Simulation summary

When atomic H adsorbed on Co/Si-terminated CoSi(100) precovered with 3.2 Me-amd per nm² (1.56 nm² cell, Me-amd: N,N'-dimethylacetamidinate) is calculated with rev-vdW-DF2 (remark: the layer rearranges into a lower form than its reference), the shortest H–Co bond length between adsorbate and surface is 1.51 Å.